Simulation summary

hydroxylated wurtzite ZnO(0001), with 5.6 bridging OH per nm², band of the bend of OH bonded to three Zn (the higher in wavenumber of 2 such; one mode per cell) at the reacting site after the step O-H* + SiMe3(NMe2) → O-SiMe3* + HNMe2, 1.1 nm² cell; DFT (PBEsol) (remark: not checked against measurements; the slab has an unscreened polarization field; the product may have lower forms; rough, from few k-points); infrared intensity (per cell, summed over both in-plane directions): 18 km/mol
Hf(MeCp)2Me(OMe) adsorbed on bare Cu2O(111), coverage 0.81 per nm², intact; ωB97M-V//r²SCAN+rVV10 (remark: not checked against measurements; at best metastable, as a reacted form is lower in r2SCAN+rVV10); adsorption energy (negative if bound): -2.48 eV
adsorbed AlH(CH3)Cl on Al-terminated RuAl(100); detailed balance with unit sticking on rev-vdW-DF2 (remark: this method missed its lab check on binding energies); log10 of the desorption rate constant in s⁻¹ (200 °C): -5.4; log10 of the desorption rate constant in s⁻¹ (300 °C): -1.3; log10 of the desorption rate constant in s⁻¹ (400 °C): 1.5
clean Si0.75Ge0.25(001)-2×1, band of the rock of GeH3 bonded to Si (mixed with the motion of the slab's own bonds; 2 modes per cell) at the reacting site after the step GeH4(g) → GeH3* + H* (at the two atoms of one dimer (bare Si and bare Si)), cell covering 2.4 square nanometres; r²SCAN+rVV10 (remark: the product may have lower forms); harmonic wavenumber of the band's lowest mode: 467 cm-1; harmonic wavenumber of the band's highest mode: 477 cm-1
[Co(C3H3O4)(H2O)5]⁺ dissolved in water, octahedral, quartet, ligand bound by 1 carboxyl O, protonated at carboxyl O; ligand, in any protonation state: malonate; B3LYP-D4/C-PCM with no outer waters; O-H bond length of the most positive H: 0.971 Å; zero-point energy: 495.9 kJ/mol; coordination number of Co: 6
isolated neutral Li–Li atom pair, lowest-lying state found, central collision (b = 0), energy in the centre-of-mass frame; scalar-relativistic r²SCAN (remark: not checked against measurements); distance of closest approach (at 1 eV): 1.678 Å; distance of closest approach (at 3 eV): 1.325 Å; distance of closest approach (at 10 eV): 0.854 Å; distance of closest approach (at 30 eV): 0.594 Å; distance of closest approach (at 100 eV): 0.366 Å; distance of closest approach (at 300 eV): 0.1962 Å
amorphous InGaZnO4, O atom (bonded to 1 In, 1 Ga and 1 Zn; 3.32 Å from the defect) at an O vacancy (charge +2; the missing O was bonded to 1 In, 2 Ga and 1 Zn; nearest metals Ga at 2.3 Å, In at 2.4 Å, Ga at 2.5 Å, Ga at 2.8 Å and Zn at 2.9 Å); HSE06 on r²SCAN geometries (remark: such values missed their lab check; a learned potential made the glass); quadrupole coupling C_Q of ¹⁷O: 5.48 MHz
polar orthorhombic (space group No. 29) Hf0.5Zr0.5O2 co-substituted with La (3.12% of cation sites) and Al (3.12% of cation sites) plus compensating O-site vacancies (1.56% of O sites), zero stress, single Hf15Zr15LaAlO63 SQS, lowest-energy unconstrained switching path found, 32 f.u. reversed; DFT-LDA (remark: not checked against measurements); switching barrier: 30.9 meV per formula unit
pair of neutral B and Xe atoms in vacuum, lowest-energy state found, with respect to the isolated atoms; scalar-relativistic CCSD(T) (remark: not checked against measurements); interaction energy (1.2 Å apart): 31.80 eV; interaction energy (1.3 Å apart): 21.53 eV; interaction energy (1.4 Å apart): 14.61 eV; interaction energy (1.5 Å apart): 9.989 eV; interaction energy (1.6 Å apart): 6.903 eV; interaction energy (1.8 Å apart): 3.438 eV
amorphous HfO2 on monolayer MoS2, O atom (bonded to 3 Hf at 2.05 to 2.29 Å; 6.2 Å into the amorphous HfO2 from the interface) in a stack; HSE06 ΔSCF on HSE06+D3(BJ) geometries (remark: atoms' shifts narrowly missed their lab check; one small model of the interface); core-level O 1s binding-energy shift (relative to the mean line inside the amorphous HfO2): -0.33 eV
Langmuir–Hinshelwood step Al(CH3)2* + MoCl5* → Al(CH3)2Cl* + MoCl4* on Mo(110); rev-vdW-DF2 (remark: this method puts whole depositions too far uphill); reaction energy (each species adsorbed separately): -0.92 eV
gaseous PFBr2, name: dibromofluorophosphine; PBE0-D3(BJ)//ωB97X-D3(BJ) (remark: not checked against measurements); adiabatic ionization energy: 9.62 eV; adiabatic electron affinity: 1.56 eV; anion vertical detachment energy: 3.73 eV